amorphous InGaZnO4 of low density (5.53 g/cm³), Zn atom (bonded to 3 O; 2.66 Å from the defect) at an O vacancy holding one H (charge -1; as H on metal; the missing O was bonded to 1 Ga and 3 Zn; nearest metals Zn at 2.0 Å, Ga at 2.2 Å, Zn at 2.5 Å, Zn at 2.5 Å and Zn at 2.7 Å) by r2SCAN meta-GGA (remark: such values missed their lab check; a learned potential made the glass; it may ionize in a larger cell; metals trap two of the electrons, and in HSE06 such forms are almost never as stable as charge +1) => quadrupole coupling C_Q of ⁶⁷Zn -17.5 MHz, field-gradient asymmetry η 0.62